Computed values

Compound & Space group & Case & Theory & Remark & Result \\
\hline
reaction TiBr$_{4}$(g) + 8 SiH$_{3}$Cl(g) → TiSi$_{2}$(s) + 2 SiBr$_{2}$(g) + 4 SiCl$_{2}$(g) + 12 H$_{2}$(g) & - & - & rev-vdW-DF2 & this method missed its lab check, putting depositions too far uphill & ΔE$_{elec}$ of reaction 7.62 eV; reaction free energy ΔG(T = 200 °C, p$_{i}$ = 1 bar for each gas) 1.73 eV; reaction free energy ΔG(T = 300 °C, p$_{i}$ = 1 bar for each gas) 0.64 eV; reaction free energy ΔG(T = 400 °C, p$_{i}$ = 1 bar for each gas) -0.46 eV \\
zirconium (Zr) & P6$_{3}$/mmc & H$_{\mathrm{i}}$, another low-energy configuration, H with 6 neighboring Zr, 2.27 Å from the closest Zr site of the perfect crystal & r2SCAN & - & H Bader charge -0.73 e; Bader atomic volume of hydrogen 6.4 Å³ \\
OH-terminated amorphous SiO$_{2}$ (4.1 OH nm⁻²) & - & Zr atom (in C12H34N4Zr; bonded to 4 N, and to O of the surface) of reacted Zr(NEtMe)4 (turned into C12H34N4Zr (with H2 from the slab, on O)), adsorbed at an areal density of 0.69/nm² & PBEsol ΔSCF on r²SCAN+rVV10 geometries & not checked against measurements; one small patch, and a learned potential made the glass; the surface is metastable, as it has a lower form; other products may be lower; less sure for a transition metal in a compound & core-level Zr 3d5/2 binding-energy shift (relative to Zr bonded to 4 N in gaseous Zr(NEtMe)4) 1.79 eV \\
amorphous Al2O3 with 7.2 OH per nm² & - & reaction Hf(NEtMe)4 → HfC12H32N4(H)* (in which the surface's O-H bond parts, with what it took from the surface in brackets; Hf(NEtMe)4 = tetrakis(ethylmethylamido)hafnium), 2.22 nm² cell, gas at 10 Pa & transition-state theory on HSE06-D3(BJ)//r²SCAN+rVV10 & r2SCAN+rVV10 missed its lab check on sticking probabilities; includes a surface proton's move; no saddle was found; one patch of a glass that a learned potential made; the product can fall back, so it assumes a further step that takes 1 s; the slab has a lower form & lg(r$_{net}$ / s⁻¹) per site, competing pathways excluded, T = 150 °C 4.1; lg(r$_{net}$ / s⁻¹) per site, competing pathways excluded, T = 250 °C 4.0; lg(r$_{net}$ / s⁻¹) per site, competing pathways excluded, T = 350 °C 1.1; lg(r$_{net}$ / s⁻¹) per site, competing pathways excluded, T = 450 °C -1.5 \\
carbon (C) & Fd$\bar{3}$m & B$_{\mathrm{C}}$-Al$_{\mathrm{C}}$ pair, charge 0, C3v symmetry, atom: the defect's B, with 3 C and 1 Al as neighbours & r2SCAN & - & on-site force constant along the stiffest axis (all other atoms fixed) 42.7 eV/Å²; second-largest eigenvalue of the single-atom Hessian (all other atoms frozen) 41.9 eV/Å²; minimum principal value of the onsite force-constant tensor Φ$_{ii}$ (all other atoms clamped) 30.5 eV/Å² \\
Ta4N3 & I4/mmm & Ni migration by the vacancy mechanism, an ordered alloy, on Ta's site, paired with a vacancy of Ta & HSE06 on r²SCAN geometries & not checked against measurements; a hybrid on so coarse a k-mesh is unreliable in a metal; activation energies built on it missed their lab check & migration barrier within the (001) plane 4.66 eV \\
isolated neutral Ne–Y diatomic system & - & stationary Ne atom bombarded by Y at the stated lab energy, classical treatment, repulsive wall only, lowest state found & scalar-relativistic r²SCAN & not checked against measurements & stopping cross section due to elastic nuclear collisions at 541 eV 508 eV Å²; stopping cross section due to elastic nuclear collisions at 1622 eV 871 eV Å²; stopping cross section due to elastic nuclear collisions at 5406 eV 1450 eV Å²; stopping cross section due to elastic nuclear collisions at 16217 eV 1970 eV Å² \\
bare NiAl(110) & - & surface Ni atom (bonded to 6 Al and 4 Ni, and to C of the adsorbate; level with the adsorbate-free surface's top heavy atom; one of 2 alike) beside intact adsorbed Mo(CO)6, coverage 1.08 per nm² & r²SCAN on r²SCAN+rVV10 geometries & at best metastable, as a reacted form is lower & Bader atomic charge q(Ni) in the electronic ground state -1.22 e; final-state partial charge on Ni from Bader analysis, including the charge of the core hole -0.58 e \\
AlEt3 adsorbed on Ge(100)-(2×1), with one Cl on each dimer atom & - & not dissociated, surface concentration 0.78E14 cm-2 & HSE06-D3//r²SCAN+rVV10 & not checked against measurements; counts from the monomer, though the vapour can be largely dimers; at best metastable, as a reacted form is lower in r2SCAN+rVV10 & energy of adsorption, negative when adsorption is favorable -0.61 eV \\
o-hafnia & Pca2$_{1}$ & Ag$_{\mathrm{Hf}}$ & r²SCAN with HSE06 band edges & - & ZPL (e⁻ capture at q = -2) 3.06 eV; reorganization energy for electron capture by the q = -2 defect 0.95 eV; average phonon energy for electron capture in charge state -2 63 meV; lower bound on the HR factor for electron capture at charge -2 15.0; classical electron capture barrier for charge state -2 1.17 eV; emission linewidth at room temperature for electron capture by the -2 charge state 0.63 eV \\
the gas-phase dissociation SiMe2(NiPr2)⁺ → SiMe(NiPr2)⁺ + CH3 & - & - & ωB97M-V//ωB97X-D3(BJ) & not checked against measurements & dissociation energy (T = 0 K) 4.13 eV \\
clean Pt(110) surface after uptake of 1.1 Cl atoms/nm² & - & cell area 0.87 nm² & r²SCAN+rVV10 & from a provisional projection; its electronic state is in doubt; r2SCAN+rVV10's magnetism here may be an artefact & initial-state average ICOHP of the back bonds to Pt left unbroken, for surface Pt that gains 1 added Cl neighbors -1.25 eV; ⟨ICOHP⟩ of intact Pt–Pt backbonds, after modification, surface Pt with 1 added Cl -1.15 eV \\
Al on Hf's site in a stack of monoclinic HfO2(010) between W(110) electrodes with 5.6 more O per nm² & - & 10.6 Å from the electrode's outer plane at interface 2, in the monoclinic HfO2, at a site bonded to 7 O, 9.4×10¹³ per cm² & r2SCAN & one site in one model; includes a wider rearrangement of the stack; not checked against measurements & ΔH$_{f}$ at the electrode Fermi level vs. fcc Al and hcp Hf 2.41 eV \\
reaction Ni(EtCp)2* → Ni(cyclo[C(CHCH3)CHCHCHCH])(EtCp)* + H* on Ni-terminated δ-Ni2Si(100) (axes b < a < c) & - & - & optB88-vdW//rev-vdW-DF2 & this method puts whole depositions too far uphill & reaction energy E$_{rxn}$, non-interacting separate adsorbates -2.10 eV \\
an extra Sb atom in porous organosilicate glass (SiCOH) with two methyl groups to three Si & - & charge 0, mean over cells & r²SCAN+rVV10 on r²SCAN geometries & not checked against measurements; the glass is a bond-switching model; charge or spin leaves the guest in some cells; a saddle is unconfirmed & E$_{m}$ (10 Å, from lowest-energy site) 2.28 eV \\
amorphous In-Zn oxide (In:Zn = 1:1) & - & In atom (bonded to 5 O at 2.08 to 2.21 Å), defect-free, quenched sample 1 & r²SCAN with semicore states & such values missed their lab check, which had only other elements; a learned potential made the glass & nuclear quadrupole interaction constant C_Q(¹¹⁵In) 379 MHz \\